DFT results

r2SCAN predicts that LiN3 (C2/m) has an orientationally averaged electronic relative permittivity εr,∞ of 2.769 and a long-wavelength index of refraction (isotropic average) of 1.664.

HSE06 gives GeSi5C5Sn (P3m1) (at 10 GPa) a V/N of 11.9 A^3/atom.